DFT results

Calculations on CrZr$_{2}$VN$_{4}$ (space group P6$_{3}$/mmc) with r²SCAN yield a ρ of 6.73 g/cm3, an energy relative to the most stable decomposition products of 191 meV atom⁻¹, an E$_{coh}$ of 6.18 eV per atom and a total density of states (TDOS) at E$_{F}$ of 0.28 per eV per atom.
Calculations on Cs$_{2}$LiSbBr$_{6}$ (space group Fm$\bar{3}$m) with r2SCAN+rVV10 yield a ρ of 4.37 g/cm3, an energy relative to the most stable decomposition products of 8 meV atom⁻¹ and an E$_{coh}$ of 2.96 eV per atom.
In the lab, OsCl3 (phase not stated) shows a density of 5.3 g/cm³. With r2SCAN+rVV10, we obtain for OsCl$_{3}$ (osmium trichloride) (space group P6$_{3}$/mcm) a ρ of 5.50 g/cm3, an energy relative to the most stable decomposition products of 64 meV atom⁻¹, an E$_{coh}$ of 3.70 eV per atom and a total density of states (TDOS) at E$_{F}$ of 0.62 per eV per atom.
Calculations on LaPt$_{4}$ (space group P6/mmm) with r²SCAN yield a ρ of 16.23 g/cm3, an energy relative to the most stable decomposition products of 115 meV atom⁻¹, an E$_{coh}$ of 6.12 eV per atom and a total density of states (TDOS) at E$_{F}$ of 0.91 per eV per atom.
With HSEsol, we obtain for BeCd$_{7}$SnSi$_{7}$As$_{12}$P$_{4}$ (space group P1) a ρ of 4.93 g/cm3 and an energy relative to the most stable decomposition products of 31 meV atom⁻¹.
With r2SCAN+rVV10, we obtain for RbZr2OTe2 (space group Amm2) a ρ of 5.29 g/cm3, an energy relative to the most stable decomposition products of 73 meV atom⁻¹, an E$_{coh}$ of 5.16 eV per atom and a total density of states (TDOS) at E$_{F}$ of 0.25 per eV per atom.
With r2SCAN+rVV10, we obtain for GaTaF6 (space group P2/c) a ρ of 5.03 g/cm3, an energy relative to the most stable decomposition products of 34 meV atom⁻¹ and an E$_{coh}$ of 5.16 eV per atom.
With r2SCAN+rVV10, we obtain for Sc$_{2}$Zr$_{3}$Te$_{6}$ (space group P$\bar{3}$m1) a ρ of 6.50 g/cm3, an energy relative to the most stable decomposition products of 53 meV atom⁻¹, an E$_{coh}$ of 4.95 eV per atom and a total density of states (TDOS) at E$_{F}$ of 0.55 per eV per atom.
With r²SCAN, we obtain for AgSc15O15(SeO3)7(SeO4) (space group P1) a ρ of 3.87 g/cm3, an energy relative to the most stable decomposition products of 43 meV atom⁻¹ and an E$_{coh}$ of 5.65 eV per atom.
With r²SCAN, we obtain for V$_{4}$ZnSi$_{7}$ (space group C2/c) a ρ of 5.07 g/cm3, an energy relative to the most stable decomposition products of 72 meV atom⁻¹, an E$_{coh}$ of 4.77 eV per atom and a total density of states (TDOS) at E$_{F}$ of 0.42 per eV per atom.
Calculations on LiCrF6 (space group P-1) with r2SCAN+U+rVV10 yield a ρ of 2.76 g/cm3 and an energy relative to the most stable decomposition products of 28 meV atom⁻¹.
With LDA, we obtain for Zr$_{7}$W$_{2}$Ge$_{2}$C$_{8}$ (space group P6$_{3}$/mmc) a ρ of 8.42 g/cm3, an energy relative to the most stable decomposition products of 71 meV atom⁻¹ and a total density of states (TDOS) at E$_{F}$ of 0.21 per eV per atom.
With r²SCAN, we obtain for Hf10Sn2Sb6O (space group C2) (no spin) a ρ of 11.45 g/cm3, an E$_{coh}$ of 5.27 eV per atom and a total density of states (TDOS) at E$_{F}$ of 0.418 per eV per atom.
With r²SCAN, we obtain for NiZr$_{8}$As$_{4}$Te$_{8}$ (space group R3m) a ρ of 6.27 g/cm3, an energy relative to the most stable decomposition products of 28 meV atom⁻¹, an E$_{coh}$ of 4.91 eV per atom and a total density of states (TDOS) at E$_{F}$ of 0.36 per eV per atom.
Calculations on Zr$_{8}$O$_{3}$N$_{6}$ (space group R$\bar{3}$m) with r²SCAN yield a ρ of 6.86 g/cm3, an energy relative to the most stable decomposition products of 77 meV atom⁻¹, an E$_{coh}$ of 7.17 eV per atom and a total density of states (TDOS) at E$_{F}$ of 0.01 per eV per atom.
With r2SCAN+rVV10, we obtain for Bi$_{2}$CdGeS$_{6}$ (space group Pmn2$_{1}$) a ρ of 5.38 g/cm3, an energy relative to the most stable decomposition products of 33 meV atom⁻¹ and an E$_{coh}$ of 3.37 eV per atom.
Calculations on PrCs₂Te₂Br (space group P3̄m1) with r2SCAN+rVV10 yield a ρ of 4.77 g/cm3 and an energy relative to the most stable decomposition products of 23 meV atom⁻¹.
Calculations on HfFeSi$_{2}$ (space group Pbam) with r²SCAN yield a ρ of 8.62 g/cm3, an energy relative to the most stable decomposition products of 8 meV atom⁻¹, an E$_{coh}$ of 5.66 eV per atom and a total density of states (TDOS) at E$_{F}$ of 0.37 per eV per atom.
With r2SCAN+rVV10, we obtain for BaLa$_{5}$AlSnO$_{2}$ (space group P4/mmm) a ρ of 6.37 g/cm3, an energy relative to the most stable decomposition products of 47 meV atom⁻¹, an E$_{coh}$ of 5.19 eV per atom and a total density of states (TDOS) at E$_{F}$ of 0.65 per eV per atom.
Calculations on RhTaO$_{4}$ (space group P2) with r²SCAN yield a ρ of 8.73 g/cm3, an energy relative to the most stable decomposition products of 37 meV atom⁻¹ and an E$_{coh}$ of 6.26 eV per atom.
Calculations on BeB$_{12}$H$_{12}$ (space group P4$_{2}$/m) with r²SCAN yield a ρ of 1.25 g/cm3, an energy relative to the most stable decomposition products of 37 meV atom⁻¹ and an E$_{coh}$ of 4.42 eV per atom.
With r2SCAN+rVV10, we obtain for InAl$_{2}$SbAs$_{2}$ (space group Cmc2$_{1}$) a ρ of 4.64 g/cm3, an energy relative to the most stable decomposition products of 58 meV atom⁻¹ and an E$_{coh}$ of 3.59 eV per atom.
Calculations on K$_{3}$NaMgCl$_{6}$ (space group R$\bar{3}$c) with r2SCAN+rVV10 yield a ρ of 2.23 g/cm3, an energy relative to the most stable decomposition products of -8 meV atom⁻¹ and an E$_{coh}$ of 3.51 eV per atom.
With r²SCAN, we obtain for AuAl3 (space group Cmcm) (no spin) a ρ of 6.48 g/cm3, an E$_{coh}$ of 3.80 eV per atom and a total density of states (TDOS) at E$_{F}$ of 0.317 per eV per atom.